First-principles data

formula & space group & method & remark & result \\
\hline
PbLi₂GeSe₄ & I-42m, tetragonal & r2SCAN & - & direction-averaged hole mass mh (harmonic mean) 0.580 m₀ \\
Al₂InPSb₂ & Imm2, orthorhombic & HSE06 & - & direction-averaged hole mass mh (harmonic mean) 0.198 m₀; Voigt–Reuss–Hill shear modulus 33.87 GPa; VRH Young's modulus 85.63 GPa; ν (Hill average) 0.264; aggregate compressional wave velocity VP 4.894 km s⁻¹; polycrystalline transverse sound velocity 2.771 km s⁻¹ \\
B₃AlNAsP₂ & Pm, monoclinic & MGGAC & - & direction-averaged hole mass mh (harmonic mean) 0.309 m₀ \\
Sn₃ZrS₈ & Cm, monoclinic & r2SCAN+D3(BJ) & doubtful & direction-averaged hole mass mh (harmonic mean) 0.922 m₀ \\